Computed values

When stannite-type Cu$_2$CdSiTe$_4$ is calculated with HSE06 with independent particles, at long wavelengths, the long-wavelength birefringence in the independent-particle approximation with HSE06 bands is 0.072 and the static refractive index (HSE06, independent-particle approximation) is 2.94.